Calculated properties

Hf2Si in #140; r²SCAN; width of the hyperbolic range of photon energy 0.00 eV; chroma C* 3; lightness L* 75; redness a* 0.00; yellowness b* 3; least plasma energy over polarisations 2.79 eV
PbNbO3(121) surface in #74; r²SCAN; surface energy 0.71 J/m2
Ba8Ca3Nb5O24 in #139; r²SCAN; density 5.74 g/cm³; energy above competing phases 36 meV/atom; cohesive energy 6.24 eV/atom; states at Fermi level 0.24 per eV per atom
Y2GaS in #63; r²SCAN+rVV10; formation energy -1.56 eV/atom
ZnZrN2(210) surface in #33; r²SCAN (remark: perhaps lowered by a distortion); surface energy 1.61 J/m2
ordered ZnSe0.25S0.75 in #25; HSE; calculated least direct gap 3.01 eV
Ho2NiMnO6 in P21/c; r²SCAN+U; volume 10.7 Å³/atom
ScFeCo2 in #225, j: 0.1, double counting: fixed, bands: r2scan, kelvin: 600; r²SCAN+DMFT at 600 K with J = 0.1 eV and a fixed double counting, paramagnetic, with an assumed rate for phonons; paramagnet's resistivity at 600 K by DMFT 99 μΩ cm